First-principles data

| crystal | symmetry | system | functional | WF [eV] |
|---|---|---|---|---|
| Nb5Bi intermetallic | No. 65 | (100) surface, t_film = 9.2 Å | AM05 | 3.99 |
| Zr2TiN2 | C2/m | (100) surface, 9.2 Å film | DFT (r2SCAN) | 2.86 |